{"formula": "W3MoTe2Se6", "sg": "P-6m2, hexagonal", "case": "at T = 600 K", "xc": "r2SCAN+rVV10", "phonon thermal conductivity [W/mK]": 14, "isotopically pure κph [W/mK]": 15, "lattice contribution to the thermal conductivity with 100 nm grains [W/mK]": 8.4, "lattice component of thermal diffusivity [mm²/s]": 7.6, "volumetric heat capacity at constant volume [MJ/(m³ K)]": 1.86, "heat-capacity-weighted anharmonic phonon linewidth as a percentage of frequency": 0.61}
{"formula": "kesterite-type copper zinc silicon selenide", "case": "free carriers (electrons)", "xc": "r2SCAN + SOC", "maximum power factor divided by relaxation time at 300 K with a Seebeck coefficient magnitude of at least 100 μV/K [×10¹⁰ W/(m K² s)]": 1.4, "maximum power factor divided by relaxation time at 600 K with a Seebeck coefficient magnitude of at least 100 μV/K [×10¹⁰ W/(m K² s)]": 4.0}